At the HSE06-D3(BJ)//r²SCAN+rVV10 level, the reaction SiHCl3(g) → SiHCl2* + Cl* (dissociative adsorption) at two top atoms that surface each other across a trough (bare Si and bare Si) on otherwise H-covered Si(110) (1.25 nm² cell) (remark: not checked against measurements) shows a precursor-state adsorption energy before reaction (negative = bound) of -0.45 eV and a product energy referenced to the separated reactants of -2.43 eV.

At the a collision-limit estimate on PBE0-D3(BJ) level, the gas-phase reaction GaEt2 → GaEt + Et (remark: not checked against measurements) shows an upper limit of log10 k∞ (k∞ in s⁻¹) at 200 °C of 5.4, an upper limit of log10 k∞ (k∞ in s⁻¹) at 300 °C of 7.9 and an upper limit of log10 k∞ (k∞ in s⁻¹) at 400 °C of 9.6.

At the rev-vdW-DF2//r²SCAN+rVV10 level, the etch step (*O)SiF3 + HF(g) + HF(g) → *OH + HF(g) + SiF4(g) (HF breaking the last Si-O back bond, with a second HF as the proton's relay; once the site has reacted with 1 HF) on amorphous SiO₂ slab with an areal density of 4.1 OH per nm² (1.45 nm² cell, Si site starting with 1.56, 1.57 and 1.57 Å bonds to F and one 1.59 Å bond to O) (remark: not checked against measurements; one patch of a glass that a learned potential made; one site of one small amorphous model; the surface is metastable, as it has a lower form) shows a total co-adsorption energy of the two molecules in the initial state, negative for binding of -1.25 eV, a reaction energy from the separated reactants to the separated products of -0.23 eV, a ΔE from separated reactants to adsorbed products, prior to desorption of -0.99 eV and an energy to desorb both gaseous products of 0.76 eV.

At the r2SCAN meta-GGA level, interstitial O in Al7BN8 in Cm (an ordered alloy) shows a nearest-neighbor O-Al distance (charge state -2) of 1.95 Å.

At the r2SCAN meta-GGA level, cubic palladium in Fm3̄m (under (111)[11̄0] shear, all other stress components relaxed) (remark: a lower, probably false magnetic state was set aside) shows an initial shear modulus of 28.6 GPa.

According to harmonic transition-state theory on optB88-vdW//rev-vdW-DF2, the surface reaction CH₂N_ads → CH₂_ads + N_ads on Al₃Sc(111), Al/Sc termination (remark: the same calculation in rev-vdW-DF2 missed its lab check on barriers) has a log10 of the forward rate constant in s⁻¹ at 200 °C of 2.4, a log10 of the forward rate constant in s⁻¹ at 300 °C of 4.2, a log10 of the forward rate constant in s⁻¹ at 400 °C of 5.5 and a log10 of the reverse reaction rate per site in s⁻¹ at unit coverages and 300 °C of -3.1.

At the RPBE//rev-vdW-DF2 level, RhO(acac) adsorbed on Rh(211) (acac: acetylacetonate) (remark: the same calculation in rev-vdW-DF2 missed its lab check) shows a formation energy referenced to solid Rh and gas-phase CH₄, H₂O and H₂ of 6.80 eV.

According to LDA on r²SCAN+rVV10 geometries, a ferroelectric Pca2_1 HfO₂(001) film sandwiched between Ru(0001) electrodes under short-circuit conditions (single-domain film of 8 cation planes, atomically sharp contacts to hcp ruthenium strained to match it, polarization with respect to the cubic fluorite phase) (remark: the same calculation in r2SCAN+rVV10 missed its lab check; the electrode is strained by up to 6.4%; includes any change in the interface's bonding) has a switching-induced shift of the electron injection barrier (P away from minus toward the electrode) of -0.18 eV.

At the ωB97M-V//ωB97X-D3(BJ) level, the gas-phase dissociation B(NMe3)⁺ → B + NMe3⁺ (remark: not checked against measurements) shows a ΔE_diss(0 K) of 3.58 eV.

At the detailed balance with unit sticking on optB88-vdW//rev-vdW-DF2 level, CH3CH2CH3 adsorbed on N-terminated ε-TaN(10-11) (remark: the same calculation in rev-vdW-DF2 missed its lab check on binding energies) shows a common logarithm of the desorption rate coefficient k_des in s⁻¹ at 200 °C of 8.5, a common logarithm of the desorption rate coefficient k_des in s⁻¹ at 300 °C of 9.7 and a common logarithm of the desorption rate coefficient k_des in s⁻¹ at 400 °C of 10.5.

According to LAK + defect scattering theory, Ti on W's site in W in Im-3m (remark: spin-orbit coupling would change it) has a dρ_0/dc (c → 0) of 2.04 μΩ cm per at.%.

According to RPBE//rev-vdW-DF2, an adlayer of atomic Al on Al/Ru-terminated RuAl(110) (1.01 nm² cell) (remark: not checked against measurements; at best metastable in rev-vdW-DF2) has an integral formation energy per adsorbate at 13.8 nm⁻², Al(s) reference of -0.59 eV.

According to r²SCAN on PBEsol geometries, random substitution of carbon by nitrogen in hexagonal tungsten carbide in P6̄m2 (defect-to-lattice-site ratio 2.9:100, corresponding to 6% of the carbon positions) has a N(E_F) of 0.095 states/(eV atom).

According to DFT (PBEsol), the band of the O-H stretch of OH bonded to two Ta (the lower in wavenumber of 2 such; one mode per cell) on Ta₂O₅ (amorphous, surface OH: 4.7 nm⁻²) (1.3 nm² supercell) (remark: such values missed their lab check in r2SCAN+rVV10; one small patch, and a learned potential made the glass) has a harmonic vibrational frequency of 3615 cm-1.

At the r2SCAN meta-GGA level, the H–C complex (Hᵢ–Cᵢ) in 4H-silicon carbide (4H polytype, charge -1, C1 symmetry, local vibrational mode: the 6th highest of 7 found about its light atoms, mostly of atoms other than the defect's H and C, in a phonon gap) (remark: its lab check passed, but had no case like this; further local modes may be missing) shows a harmonic vibrational frequency shift on substituting ¹³C for the defect's ¹²C of -1.5 cm-1 and an isotope shift of the harmonic wavenumber (¹³C in place of ¹²C at a nearby C) of -6.7 cm-1.

According to r2SCAN meta-GGA, a Ga atom (bonded to 4 O at 1.79 to 1.86 Å) in amorphous In-Ga-Zn-O (In:Ga:Zn = 1:4:1) (undefected host, quenched structure no. 2) (remark: such values missed their lab check; a learned potential made the glass; the sign means little, as η is near 1) has a ⁷¹Ga quadrupole coupling C_Q (eQV_zz/h) of -17.7 MHz and an asymmetry parameter η of the electric field gradient tensor of 0.97.